Simulation summary

When AcSi2 (I41/amd) is calculated with r2SCAN, the energy of the cheapest swap of two unlike atoms is 6.19 eV.
We ran r2SCAN on Mg$_{2}$AsN$_{3}$ (#36) and found that its energy of the cheapest swap of two unlike atoms is 3.71 eV.
When barium aluminum antimonide (Ba$_{7}$Al$_{4}$Sb$_{9}$) (#59) is calculated with r2SCAN+rVV10, the energy of the cheapest swap of two unlike atoms is 2.24 eV.
We ran r2SCAN+rVV10 on Ag$_{2}$HgSiSe$_{3}$S (#8) and found that its energy of the cheapest swap of two unlike atoms is 0.08 eV.
We ran HSE06 on barium bismuth oxide (BaBi$_{2}$O$_{4}$) (#12) and found that its energy of the cheapest swap of two unlike atoms is 1.46 eV.
We ran r2SCAN on Mg3AuAl3Ge2 (P-62m) (elements: metals) and found that its energy of the cheapest swap of two unlike atoms is 0.79 eV.
We ran r2SCAN on intermetallic Fe$_{5}$GaAl$_{4}$ (#47) (elements: metals) and found that its energy of the cheapest swap of two unlike atoms is -0.01 eV.
When intermetallic Zr$_{2}$Ir (#140) is calculated with r2SCAN, the energy of the cheapest swap of two unlike atoms is 2.67 eV.
We ran r2SCAN on lithium strontium antimonide (LiSrSb) (#62) (remark: another defect is cheaper) and found that its energy of the cheapest swap of two unlike atoms is 1.56 eV.
When YPtAl5 (P4/mmm) is calculated with r2SCAN, the energy of the cheapest swap of two unlike atoms is 1.94 eV.
When AuSn3Se2 (I4/mmm) is calculated with r2SCAN+rVV10, the energy of the cheapest swap of two unlike atoms is 1.01 eV.
We ran r2SCAN on intermetallic ScCu (#62) and found that its energy of the cheapest swap of two unlike atoms is 1.41 eV.
When beta-NaFeO2-type lithium thioindate is calculated with r2SCAN, the energy of the cheapest swap of two unlike atoms is 1.22 eV.
We ran r2SCAN on intermetallic Fe$_{3}$Ir$_{2}$ (#12) and found that its energy of the cheapest swap of two unlike atoms is 0.36 eV.
We ran r2SCAN on intermetallic Co$_{3}$Rh (#187) and found that its energy of the cheapest swap of two unlike atoms is -0.28 eV.
We ran r2SCAN on ZrGeTe$_{3}$ (#62) and found that its energy of the cheapest swap of two unlike atoms is 1.54 eV.
When intermetallic Fe$_{4}$CoAl$_{2}$ (#166) is calculated with r2SCAN, the energy of the cheapest swap of two unlike atoms is -0.03 eV.
When intermetallic Fe$_{7}$Ga$_{3}$ (#12) is calculated with r2SCAN, the energy of the cheapest swap of two unlike atoms is 0.51 eV.
We ran r2SCAN on Ta$_{4}$AlC$_{3}$ MAX phase and found that its energy of the cheapest swap of two unlike atoms is 2.54 eV.
We ran r2SCAN on potassium indium telluride (KInTe$_{2}$) (#140) and found that its energy of the cheapest swap of two unlike atoms is 2.73 eV.
We ran r2SCAN on osmium silicide (Os$_{2}$Si) (#62) and found that its energy of the cheapest swap of two unlike atoms is 1.23 eV.
We ran r2SCAN on manganese cobalt phosphide (Mn$_{3}$CoP$_{4}$) (#6) and found that its energy of the cheapest swap of two unlike atoms is 0.27 eV.
We ran r2SCAN on terbium lead telluride (Tb$_{2}$PbTe) (#166) (elements: metals) and found that its energy of the cheapest swap of two unlike atoms is 0.08 eV.
We ran r2SCAN on LaMg2Cu9 (P63/mmc) and found that its energy of the cheapest swap of two unlike atoms is 0.99 eV.
When InGeTe (#166) is calculated with r2SCAN, the energy of the cheapest swap of two unlike atoms is 0.45 eV.
We ran r2SCAN on iridarsenite (IrAs2) (P21/c) and found that its energy of the cheapest swap of two unlike atoms is 5.14 eV.
When intermetallic SmPtCd (#189) is calculated with r2SCAN, the energy of the cheapest swap of two unlike atoms is 1.03 eV.
We ran LDA on Nb5Cu4Si4 (I4/m) (elements: metals) and found that its energy of the cheapest swap of two unlike atoms is 1.91 eV.
When Ta3Zn3N (Fd-3m) is calculated with r2SCAN, the energy of the cheapest swap of two unlike atoms is 2.78 eV.
We ran r2SCAN+rVV10 on AgInSeS (I212121) and found that its energy of the cheapest swap of two unlike atoms is 0.96 eV.
When ZrMnGe2 (Pbam) is calculated with r2SCAN, the energy of the cheapest swap of two unlike atoms is 1.95 eV.
When rock-salt strontium polonide is calculated with r2SCAN, the energy of the cheapest swap of two unlike atoms is 9.69 eV.